Calculations on Bi_6 on clean ZrN(100) (unreacted with the surface) with DFT (PBEsol) (remark: the same calculation in r2SCAN+rVV10 missed its lab check; the program warned about an electronic state; the flat form isn't level) yield a ΔE(upright or heaped − flat-lying) of 0.16 eV. With G₀W₀@r²SCAN + r²SCAN relaxation energies, we obtain for Ru on In's site in InAl3P4 (P-43m) (an ordered alloy) (remark: less sure for a partly filled d or f shell; the host's gap may be too narrow; not converged with the cell's size; not checked against measurements) a (+1/0) defect level above the top of the valence band of 1.30 eV. Calculations on the Mn(Ga)–Ca(Ga) pair in wurtzite GaN (P63mc) (charge +1, spin 1, about Cs symmetry, nucleus: Ga with 4 N at 1.92 to 2.02 Å, 3.17 Å from the atom with the most spin, mean of 2 alike) with r²SCAN on HSE06 geometries (remark: the isotropic part lacks core polarization; in a test radical the isotropic part was over 25% off the all-electron value) yield a ⁶⁹Ga isotropic hyperfine coupling of 27.5 MHz and an axial hyperfine coupling constant b of ⁶⁹Ga (with A∥ = a + 2b) of 2.17 MHz. With LC-ωPBE-D3(BJ)/SMD//B3LYP-D4, we obtain for Ga–N bond cleavage in Ga(OH)F(H2O)-NHGa(OH)2(H2O) (a cluster model of GaN) by OH⁻ in aqueous solution (3 further explicit waters, etchant at 1 mol/L, hydrolysis) (remark: this method missed its lab check; includes the metal's uptake of water; the metal may hold too few waters; forms with a further bridge, which can be much lower, were left out) a ΔG of the reactant complex vs. separated reactants (25 °C) of -42.3 kJ mol⁻¹, a ΔGTS relative to the free reactants for Ga–N bond scission at 25 °C of 15.9 kJ mol⁻¹ and a G_rel of the product complex (25 °C, reference: infinitely separated reactants) of -50.7 kJ mol⁻¹. With DD-RSH-CAM, we obtain for an Er atom occupying an In lattice site in zinc-blende indium(III) antimonide (No. 216) a nearest-neighbour Er–Sb distance, charge state 0 of 2.94 angstrom and a distance of the Er atom from the lattice site, charge 0 of 0.17 angstrom. With r²SCAN on HSE06 geometries, we obtain for the H(i)–Al(Zr) pair in m-ZrO2 (charge -1, spin 1/2, about C1 symmetry, nucleus: Zr with 7 O at 2.07 to 2.32 Å, 3.32 Å from the atom with the most spin) (remark: hardly checked against measurements for such a metal; this charge is never the stable one; much of the isotropic part may be the PAW potential's error; the isotropic part is numerically unsure by about 3 MHz; the orbital term is left out, and may be large; the isotropic part lacks core polarization; in a test radical the isotropic part was over 25% off the all-electron value) a ⁹¹Zr Fermi contact term A_iso of 14.6 MHz. Calculations on a Zn atom (bonded to 4 O; to 3 O without the defect; 3.99 Å from the defect) at an O vacancy with one H 4.1 Å away (charge -1; as H on metal; the missing O was bonded to 2 Ga and 1 Zn; the metals nearest to the vacant site are Zn at 1.3 Å, Ga at 1.4 Å, Ga at 2.5 Å, Ga at 3.3 Å and Ga at 3.7 Å) in gallium zinc oxide (amorphous, 2 Ga per 1 Zn) with DFT (r2SCAN) (remark: such values missed their lab check; a learned potential made the glass; metals trap two of the electrons; includes a lasting rearrangement of the glass) yield a ⁶⁷Zn C_Q of 51.7 MHz and a η (EFG) of 0.21. With rev-vdW-DF2, we obtain for the O-precovered Rh(211) slab (5.6 O atoms/nm²) with adsorbed Rh(acac)3 (1.78 nm² cell, acac: acetylacetonate) a shortest adsorbate-to-substrate C–Rh bond distance of 2.26 angstrom, a maximum C–C bond distance in the adsorbate of 1.51 angstrom, a maximum Rh-O bond length within the adsorbate of 2.02 angstrom and a maximum C-O bond length within the adsorbate of 1.28 angstrom. With optB86b-vdW on r²SCAN geometries, we obtain for Hf(Ti) in hexagonal Ti3SiC2 (P63/mmc) (the lowest of the inequivalent sites) (remark: not checked against measurements) a dissolution energy of Hf with elemental bulk Hf and Ti as reference states of 0.26 eV. With DD-PBE0 on HSE06 geometries, we obtain for Ta on Hf's site next to interstitial H in monoclinic HfO2 (P21/c) (charge +1, spin 1/2, about C1 symmetry, nucleus: O with 1 H at 1.91 Å, 1 Ta at 2.06 Å and 2 Hf at 2.08 to 2.14 Å, 2.06 Å from the atom with the most spin) (remark: this charge is never the stable one) an isotropic ¹⁷O hyperfine constant A_iso of 3.41 MHz, an anisotropic part b of the ¹⁷O hyperfine interaction (A∥ = a_iso + 2b) of -3.87 MHz, a ¹⁷O quadrupole coupling constant of -1.71 MHz and a spin density integrated over the atom's Voronoi cell of 0.040 electrons. Calculations on an O atom (bonded to 2 In and 2 Ga; 2.65 Å from the defect) at an O vacancy holding one H (charge +1; as H on metal; the missing O was bonded to 1 In, 1 Ga and 2 Zn; nearest metals In at 2.0 Å, Zn at 2.1 Å, Zn at 2.3 Å, Ga at 2.5 Å and In at 3.6 Å) in amorphous 3:2:1 indium-gallium-zinc oxide with LAK on r²SCAN geometries (remark: such values missed their lab check; a learned potential made the glass; includes a lasting rearrangement of the glass) yield a ¹⁷O quadrupole coupling C_Q (eQV_zz/h) of 4.62 MHz. Calculations on the gas-phase dissociative ionization e⁻ + HfCl2(NMe2) → HfCl2 + NMe2⁺ (rearranged) + 2 e⁻ with PBE0-D3(BJ)//ωB97X-D3(BJ) (remark: not checked against measurements) yield a thermodynamic threshold (T = 0 K) of 9.99 eV. With rev-vdW-DF2//r²SCAN+rVV10, we obtain for the reaction C2H2(g) → C2H2* (addition to dangling bonds; one C atom bonds to each site) at two top atoms that face each other across a trough (bare Ge and bare Ge) on H-covered Si(110) surface, apart from the reacting sites (1.25 nm² cell) (remark: not checked against measurements) a reactant adsorption energy (negative if bound) of -0.15 eV and a reaction energy ΔE, separated reactants → product of -2.13 eV. With harmonic transition-state theory on RPBE//rev-vdW-DF2, we obtain for HCl* dissociation to Cl* + H* on Cl-precovered (9.1 nm⁻²) Si-terminated NbSi2(10-12) (1.53 nm² cell) (remark: the layer has a lower arrangement that the search missed; the surface itself rearranges; counts from the reactant's rearranged layer; the search may have missed a lower arrangement of the layer; may include a further rebuilding of the surface) a log10 of the unblocked reaction probability per gas-surface encounter at 300 °C (no blocking by the layer) of -15.3. With PBEsol on r²SCAN+rVV10 geometries, we obtain for a shorted capacitor of polar (Pca21) Hf0.5Zr0.5O2 (001) between RuAl(110) electrodes (8 cation planes thick, ordered alloy, CsCl-type RuAl strained to fit the film, abrupt single-domain model, polarization counted from cubic fluorite, with 1 O removed for each outermost cation at its top interface) (remark: not checked against measurements; a band edge may be pinned at the Fermi level; such voltages were far off in lab checks, mostly with the wrong sign) a built-in potential at zero displacement field (top minus bottom electron barrier) of -0.66 V. With r²SCAN+rVV10, we obtain for wz-GaN:Mg,Si with 8.33% Mg and 8.33% Si as percentages of all cation sites ((0001) film at +2% biaxial strain, one quasi-random Ga40Mg4Si4N48 cell, lowest unconstrained path found for polarization reversal in 48 formula units) a volume per cation site (TS) of 23.42 Å³, a c/a (TS) of 1.601 and a calculated electronic band gap (at the transition state) of 2.03 eV. With r²SCAN+rVV10, we obtain for the reaction N-SiH2(NHtBu)* + H → N-SiH(NHtBu)* + H2 (hydrogen abstraction by a radical; following N-H* + SiH2(NHtBu)2 → N-SiH2(NHtBu)* + tBuNH2; the grafted Si is bonded to one NH of the surface) on β-Si3N4(0001) terminated with 6.0 NH2 and 6.0 NH groups per nm² (1.50 nm² cell) an E_HOMO (slab, vs. vacuum, after reaction, any gas product removed) of -4.03 eV, a lowest unoccupied orbital energy of the slab on the vacuum scale after the step, once any gaseous product has left of -1.83 eV and a μ_after − μ_before for the surface in this step (per cell, outward component, without any gaseous product) of -0.03 e Å. Calculations on a gain peak (mostly the umbrella of CH3 bonded to Pt; the higher in wavenumber of 2 such) in the infrared difference spectrum (after less before, reacting groups only, field normal to the surface, 20 cm-1 line width) of the step Pt(MeCp)Me3 → C9H15Pt* + H* (Pt(MeCp)Me3 dissociates at a C-H bond of the ring's methyl) on Ru(0001), with a quarter layer of O in hcp hollows (2×2) (1.0 nm² cell) with r²SCAN+rVV10 (remark: not checked against measurements; the product may have lower forms) yield a ΔIIR gained per cell (equal-height single line) of 31 km/mol. Calculations on the V_Ta–Ar complex in hexagonal TaN (P-62m) (the lowest of the inequivalent Ta sites, Ar next to 3 N and 1 Ta, including the vacancy's formation, Ar taken from Ar gas, removed Ta referred to the pure element) with RPBE on rescaled r²SCAN geometries (remark: not checked against measurements) yield a heat of solution without zero-point correction of 8.92 eV and an impurity solution energy after r2SCAN zero-point correction of 8.98 eV. Calculations on an S atom (bonded to H and C, and to La of the surface) of intact adsorbed EtSH on bare hexagonal La2O3(0001) (coverage 0.83 per nm²) with r²SCAN ΔSCF on r²SCAN+rVV10 geometries (remark: not checked against measurements; at best metastable, as a reacted form is lower) yield an initial-state part of the S 2p3/2 shift (relative to S bonded to H and C in gaseous EtSH) of 0.62 eV. With r²SCAN on r²SCAN+rVV10 geometries, we obtain for a C atom (in a molecule with no bond to the surface; bonded to 4 C) of intact adsorbed dicobalt hexacarbonyl tert-butylacetylene on α-cristobalite SiO2(101) with 4.9 single silanols per nm² (coverage 0.61 per nm²) an initial-state Bader charge of C (no core hole) of 0.14 e, a final-state partial charge on C from Bader analysis, including the charge of the core hole of -0.99 e and a core-hole-induced increase in the adsorbate's Bader electron count (overestimates CT) of 0.04. Calculations on the aqueous cleavage of the Si-Cl bond of Si(SiH3)3-Cl (a cluster model of silicon after a halogen's etch) by HF2⁻ (3 further explicit waters, etchant at 1 mol/L, associative path) with DLPNO-CCSD(T)/CBS//B3LYP-D4 plus ωB97M-V/SMD solvation (remark: this method missed its lab check) yield a ΔG of the reactant complex vs. separated reactants (25 °C) of 24.8 kJ mol⁻¹, an activation free energy from the separated reactants to the first transition state (Si–F bond formation) at 25 °C of 25.0 kJ mol⁻¹, a ΔG(separated reactants → intermediate adduct) at 25 °C of -3.5 kJ mol⁻¹ and a G_rel of the product complex (25 °C, reference: infinitely separated reactants) of -20.6 kJ mol⁻¹. With HSE06 on r²SCAN geometries, we obtain for an O atom (bonded to 1 In and 2 Ga; 2.86 Å from the defect) at an O vacancy with one H 2.8 Å away (charge -1; as H on metal; the missing O was bonded to 3 Ga; the metals nearest to the vacant site are Ga at 1.5 Å, Ga at 1.7 Å, Ga at 2.2 Å, Ga at 3.2 Å and Ga at 3.3 Å) in indium gallium oxide (amorphous, 1 In per 5 Ga) (remark: such values missed their lab check; a learned potential made the glass; metals trap two of the electrons, and in HSE06 such forms are almost never as stable as charge +1) a ¹⁷O quadrupole coupling C_Q (eQV_zz/h) of 5.51 MHz. Calculations on the reaction N2H4* → NH2NH* + H* on Ir(111) precovered with 1.9 hfac per nm² (1.61 nm² cell, hfac: hexafluoroacetylacetonate) with rev-vdW-DF2 (remark: this method missed its lab check on clean surfaces' barriers; the barrier may be too high, as the path starts above the reactants' lowest state) yield a barrier height from the adsorbed reactant to the transition state of 1.16 eV and a reverse activation energy relative to the separately adsorbed products of 1.06 eV.